First-principles data

1. amorphous indium-gallium oxide (3:1 In:Ga), hydroxyl's H at interstitial H (charge -1; with two electrons trapped on metals): HSE06 on r2SCAN geometries (remark: such values missed their lab check, which had only other elements; a learned potential made the glass; most sites may ionize in a larger cell; some sites aren't minima in HSE06; some sites include a lasting rearrangement of the glass; most sites are probably less stable than at charge +1) unsigned quadrupolar coupling C_Q of the ²H nucleus, average of 32 sites 0.232 MHz, smallest absolute ²H quadrupole coupling constant C_Q among 32 sites 0.096 MHz, max. absolute ²H QCC (C_Q, 32 sites) 0.302 MHz, ²H NQCC (C_Q) magnitude scatter (1σ, N = 32 sites) 0.054 MHz, average of abs(C_Q) for hydrogen-2 over the 13 sites where the O it is bound to is bonded to 2 In 0.247 MHz, mean magnitude of the ²H quadrupolar coupling constant C_Q over the 5 sites whose O is bonded to 2 In and 1 Ga 0.249 MHz
2. InGaZnO4 [P2/m], F on O's site next to interstitial F, with its cations ordered, on the O site with 2 Ga + 2 Zn neighbours at a mean 1.99 Å, net spin 1 μB at charge +1 and 0 μB at charge 0: DD-r2SCAN (remark: such values missed their lab check) vertical emission energy for radiative capture of an electron by the defect in charge state +1 1.28 eV, vertical absorption energy for exciting a valence band electron to the defect at charge +1 2.80 eV
3. In at the [1-210](10-13) STGB in hcp Ru (tilt axis [1-210], boundary plane (10-13)), one solute atom per 0.67 nm²: r2SCAN (remark: not checked against measurements; the host has moments that may be an artifact) surface binding energy of the solute relative to a substitutional site in bulk Ru, negative for binding, at the most stable site on either fracture surface -2.82 eV
4. monoclinic HfO2 [P21/c], Ti on Hf's site next to Zr on Hf's site, charge -2, spin 1, about C1 symmetry, nucleus: Zr with 7 O at 1.96 to 2.31 Å, part of the defect, 3.91 Å from the atom with the most spin: HSE06 (remark: hardly checked against measurements for such a metal; the isotropic part is numerically unsure by about 3 MHz; the isotropic part lacks core polarization) isotropic hyperfine parameter a for zirconium-91 1.64 MHz